First-principles data

Zinc-site lithium adjacent to oxygen-site nitrogen in B4 ZnO was studied in r²SCAN (remark: the host may rearrange around Li_Zn–N_O(+4)), where its metastable (3+/4+) CTL above the VBM equals -0.43 eV. A random alloy of GeTe0.622Se0.378 [R3m] was studied in r²SCAN+rVV10, where its ΔE<sub>f</sub> equals -0.09 eV/atom. Hafnium-site aluminum adjacent to hafnium-site aluminum in ferroelectric orthorhombic HfO<sub>2</sub> was studied in HSE, where its total magnetization for charge state q = -2 equals 0 μB. Within r²SCAN with HSE06 band edges, germanium-site gallium in phenacite-type Ge<sub>3</sub>N<sub>4</sub> (chemical potentials set by the host's decomposition products) (remark: further charges may be stable) is found to have an energy of formation for net charge +1 with the electron chemical potential at the VBM of 2.00 eV, an energy of formation for net charge 0 with the electron chemical potential at the VBM of 1.80 eV and an energy of formation for net charge -1 with the electron chemical potential at the VBM of 2.81 eV. Within r²SCAN+rVV10, a self-trapped hole in MgZnSe2 [Pna21] (remark: no self-trapped carrier was found) is found to have a self-trapping energy E<sub>ST</sub> of 0.00 eV. the K<sub>3</sub>NpO<sub>4</sub>(OH)<sub>2</sub>·2H<sub>2</sub>O(1 0 0) surface [No. 14] (H-terminated, with O and K beneath, from the bulk band edges) was studied in HSE, where its VBM depth below vacuum equals 5.28 eV. the CaSe<sub>2</sub>O<sub>5</sub>(0 0 1) surface [No. 61] (O-terminated, with O beneath) was studied in r²SCAN, where its surface energy per unit area equals 0.38 J m⁻². Within r²SCAN, the Zr<sub>4</sub>AlN<sub>3</sub>(10-10) surface [No. 194] (terminated by Al (out of AlZr<sub>2</sub>N<sub>2</sub>), with 2 Zr (out of Zr<sub>4</sub>N<sub>2</sub>), 2 N (out of AlZr<sub>2</sub>N<sub>2</sub>), AlZr<sub>2</sub> (out of AlZr<sub>2</sub>N<sub>2</sub>), Zr<sub>2</sub>N<sub>2</sub> (out of Zr<sub>4</sub>N<sub>2</sub>), Zr<sub>2</sub>N<sub>2</sub> (out of AlZr<sub>2</sub>N<sub>2</sub>) and AlZr<sub>2</sub>N<sub>2</sub> beneath) is found to have a surface energy per unit area of 1.78 J m⁻². Within r²SCAN with HSE06 band edges, sulfur-site arsenic in 2H β-CuSCN (remark: further charges may be stable) is found to have a zero-phonon line for electron capture in charge state 0 of 1.92 eV, a reorganization energy for electron capture by the q = 0 defect of 0.14 eV, a peak emission energy E<sub>em</sub> for electron capture at charge 0 (if radiative) of 1.78 eV and an emission linewidth at room temperature for electron capture by the 0 charge state of 0.20 eV. Within r²SCAN, the LaCsP<sub>4</sub>O<sub>12</sub>(1 0 0) surface [No. 4] (O-terminated, with a half-occupied layer of O and PO beneath) is found to have a calculated surface bandgap E<sub>g</sub> of 4.54 eV. An antimony antisite on the gallium site in ordered Ga<sub>0.5</sub>Al<sub>0.5</sub>Sb [No. 160] (defect formation energy minimized over growth conditions) was studied in r²SCAN+rVV10 with HSE06 band edges (remark: further charges may be stable), where its defect formation energy E^f for a mid-gap Fermi level equals 1.54 eV. Within HSE, the MnSO<sub>4</sub>(1 1 0) surface [No. 63] (O-terminated, with S and 2 O beneath, from the bulk band edges) is found to have a VBM depth below vacuum of 10.11 eV.